Computed values

DFT-r2SCAN gives PdPt7Bi2As2 in I4/mmm a ρλ product along the least favorable axis of 30.2 ×10⁻¹⁶ Ω m².
DFT-r2SCAN gives Cu1 Ni3 P4 Y2 in P-4m2, #115 a ρλ product along the least favorable axis of 29.5 ×10⁻¹⁶ Ω m².
DFT-r2SCAN gives Ag2 Ca2 Ga1 in Immm, #71 a ρλ product along the least favorable axis of 37.8 ×10⁻¹⁶ Ω m².
DFT-r2SCAN gives Al11 Ca1 Pd1 in C2/m, #12 a ρλ product along the least favorable axis of 16.9 ×10⁻¹⁶ Ω m².
DFT-r2SCAN gives Ca1 Pt2 Sc1 Zn1 in I-4m2, #119 a ρλ product along the least favorable axis of 20.8 ×10⁻¹⁶ Ω m².
DFT-r2SCAN predicts that Fe1 Ge4 La2 Mn3 in P-4m2, #115 has a ρλ product along the least favorable axis of 300 ×10⁻¹⁶ Ω m².
DFT-r2SCAN gives Zr4Co4Si7 in I4/mmm a ρλ product along the least favorable axis of 44.3 ×10⁻¹⁶ Ω m².
DFT-r2SCAN gives Ga4 Ir1 Rh1 Y2 in Amm2, #38 a ρλ product along the least favorable axis of 15.4 ×10⁻¹⁶ Ω m².
DFT-r2SCAN gives Ba1 Sr1 Zn2 in P4/mmm, #123 a ρλ product along the least favorable axis of 20.4 ×10⁻¹⁶ Ω m².
DFT-r2SCAN gives Au6 Ga1 Si1 in P-1, #2 a ρλ product along the least favorable axis of 14.5 ×10⁻¹⁶ Ω m².
DFT-r2SCAN predicts that Al8 Ni4 Sr1 in I4/mmm, #139 has a ρλ product along the least favorable axis of 24.2 ×10⁻¹⁶ Ω m².
DFT-r2SCAN predicts that Cu6 Ge1 In1 in P-6m2, #187 has a ρλ product along the least favorable axis of 9.49 ×10⁻¹⁶ Ω m².
DFT-r2SCAN predicts that Cr8 Cu1 Fe3 S16 in P-4m2, #115 has a ρλ product along the least favorable axis of 159 ×10⁻¹⁶ Ω m² and a spin polarization of the current of 100 %.
DFT-r2SCAN gives Ga1 Ir1 La1 in P6_3/mmc, #194 a ρλ product along the least favorable axis of 14.0 ×10⁻¹⁶ Ω m².
DFT-r2SCAN predicts that Y2Ir2Zn in C2/c has a ρλ product along the least favorable axis of 40.1 ×10⁻¹⁶ Ω m².
DFT-r2SCAN gives Au2 Sb1 Zn2 in I4/mmm, #139 a ρλ product along the least favorable axis of 19.1 ×10⁻¹⁶ Ω m².
DFT-r2SCAN gives Au3 Ca2 in P4/mbm, #127 a ρλ product along the least favorable axis of 20.6 ×10⁻¹⁶ Ω m².
DFT-r2SCAN predicts that ZrTaSb in I4/mmm has a ρλ product along the least favorable axis of 40.3 ×10⁻¹⁶ Ω m².
DFT-r2SCAN predicts that Au1 Mo1 Ta2 in P4/mmm, #123 has a ρλ product along the least favorable axis of 10.6 ×10⁻¹⁶ Ω m².
DFT-r2SCAN gives C4 Te1 Y6 in Cmcm, #63 a ρλ product along the least favorable axis of 172 ×10⁻¹⁶ Ω m².
DFT-r2SCAN predicts that Al3 Hf3 Zn1 in C2/m, #12 has a ρλ product along the least favorable axis of 32.1 ×10⁻¹⁶ Ω m².
DFT-r2SCAN gives Ir1 La2 Rh1 Sn4 in Amm2, #38 a ρλ product along the least favorable axis of 57.3 ×10⁻¹⁶ Ω m².
DFT-r2SCAN predicts that Ga2 Ru1 Sc2 in C2/m, #12 has a ρλ product along the least favorable axis of 73.4 ×10⁻¹⁶ Ω m².
DFT-r2SCAN predicts that Ag1 In1 La1 in P-62m, #189 has a ρλ product along the least favorable axis of 37.2 ×10⁻¹⁶ Ω m².